stack of 6 WS₂ monolayers in AbA/BcB/AbA/BcB/CaC/AbA order from the bottom, bottom-up stacking notation, uppercase anions; optB86b-vdW (remark: not checked against measurements); van der Waals gap between the facing atomic planes of layers 1 and 2 from the bottom 3.067 Å; van der Waals gap between the facing atomic planes of layers 2 and 3 from the bottom 3.066 Å; van der Waals gap between the facing atomic planes of layers 3 and 4 from the bottom 3.066 Å; van der Waals gap between the facing atomic planes of layers 4 and 5 from the bottom 3.065 Å; van der Waals gap between the facing atomic planes of layers 5 and 6 from the bottom 3.067 Å